## dissociation of adsorbed Si3H8 into adsorbed SiH3SiH2 and SiH3 on the Si-terminated (112) surface of tetragonal WSi2 carrying 14.5 F atoms per nm², 1.24 nm² cell
r2SCAN+rVV10//rev-vdW-DF2 results
remark: the same calculation in rev-vdW-DF2 missed its lab check on clean surfaces' barriers; the surface itself rearranges; the layer rearranges into a lower form than its reference; the layer has a lower arrangement that the search missed; counts from the reactant's rearranged layer; may include a further rebuilding of the surface; a lower path may have been missed; only an estimate, as no saddle converged
activation energy (Ea) relative to the adsorbed reactant state: 2.51 eV

## amorphous phase of In-Ga-Zn-O with 1:1:2 cation stoichiometry, Ga atom (neighbours O at 1.82, 1.82, 1.86 and 1.88 Å; nearest metal In at 2.95 Å), defect-free, quenched sample 7
r2SCAN ΔSCF results
remark: not checked against measurements; a learned potential made the glass
Ga 2p XPS binding energy shift vs. the mean over Ga atoms in the defect-free film: -0.13 eV

## amorphous oxide of Ga and Zn in the atomic ratio 2:1, O atom (bonded to 2 Ga and 2 Zn; 2.43 Å from the defect) at an O vacancy with one H 2.5 Å away (charge -1; as H on metal; the missing O was bonded to 2 Ga and 2 Zn; the metals nearest to the vacant site are Zn at 1.6 Å, Ga at 2.1 Å, Ga at 2.2 Å, Zn at 2.4 Å and Ga at 3.6 Å)
r2SCAN results
remark: not checked against measurements; a learned potential made the glass; metals trap two of the electrons; without the cell's charged background, about 0.2 eV higher per unit of positive charge; with the core hole its sign may differ
O 1s binding energy shift in the initial-state approximation, relative to the O mean in the pristine film: -0.31 eV
initial-state contribution to the O 1s binding energy shift, referenced to the same atom with no defect present: 0.27 eV

## zinc-blende Si0.5Ge0.5 (space group F-43m), silicon-site silver (AgSi), an ordered alloy, charge -2, spin 1/2, about C1 symmetry, nucleus: Si with 4 Ge at 2.40 Å, 6.04 Å from the atom with the most spin
PBEsol on HSE06 geometries results
∫(ρ↑ − ρ↓) dV over the atom's Voronoi cell: 0.018 electrons

## h-boron nitride, boron-site magnesium (MgB), net spin 2 μB at charge +1 and 1 μB at charge 0
HSE06 results
remark: it has rearranged away from the named sites
mass-weighted lattice relaxation ΔQ between the +1 and 0 charge states: 1.45 amu^½ Å
largest single-atom relaxation between charge states +1 and 0: 0.16 Å

## a Si dangling bond (backed by two C and one O) near the interface of SiO2 on 3C-SiC(001), 0.7 Å into the 3C-SiC from interface 1
HSE06 results
remark: one site in one model
net spin magnetic moment in charge state +1: 0.00 μB
shortest bond length of the Si atom, to O, charge state +1: 1.602 Å
q_IAO(Si), charge state +1: 1.41 e

## amorphous oxide of In and Ga in the atomic ratio 1:1, In atom (with a share of the trapped electrons; neighbours O at 2.11, 2.13 and 2.18 Å; nearest metal Ga at 2.75 Å; 1.49 Å from the defect) at an O vacancy (charge 0; the missing O was bonded to 1 In and 2 Ga; nearest metals In at 1.5 Å, Ga at 1.8 Å, Ga at 2.5 Å, Ga at 3.0 Å and Ga at 3.6 Å)
HSE06 ΔSCF on r2SCAN geometries results
remark: not checked against measurements; a learned potential made the glass
In 3d XPS binding energy shift vs. the mean over In atoms in the defect-free film: -0.15 eV

## ordered Hf0.5Zr0.5O2 (space group Pc), strontium–tungsten complex (SrHf–WHf), polar orthorhombic phase, Hf and Zr in alternate (001) planes, charge +1, spin 1/2, about C1 symmetry, nucleus: Zr with 7 O at 2.02 to 2.33 Å, 2.1 Å from the atom with the most spin
HSE06 results
remark: this charge is never the stable one
⁹¹Zr quadrupole coupling constant CQ: -18.6 MHz
asymmetry of the EFG tensor: 0.40
∫(ρ↑ − ρ↓) dV over the atom's Voronoi cell: -0.013 electrons
PAW-sphere s spin population of the atom: -0.003 electrons
net p-electron spin within the atom's projector augmented-wave sphere: -0.001 electrons
d-orbital spin population in the atom's PAW sphere: -0.010 electrons